Task: estimate the r2SCAN result for Ga1 Ni12 Sb3 [P4/mmm, tetragonal].
Answer: spectral width of the hyperbolic regime 0.00 eV and mean imaginary dielectric constant ε₂ due to interband transitions at wavelengths of 800 to 2500 nm 48

Task: estimate the r2SCAN result for La2Ni [Cmcm].
Answer: spectral width of the hyperbolic regime 0.00 eV and mean imaginary dielectric constant ε₂ due to interband transitions at wavelengths of 800 to 2500 nm 48